First-principles data

A neutral Ag vacancy (11-fold site) in SrMgAg5 (space group I-4m2) (28-atom cell) was studied in HSE, where its density of states within about 0.4 eV of the Fermi level equals 0.324 states/eV per atom.
A W dopant on a Sc site (8-fold site) in Ag1 Pt3 Sc4 (space group R3̄m) (1 out of 16) was studied in HSE, where its density of states within about 0.4 eV of the Fermi level equals 0.514 states/eV per atom.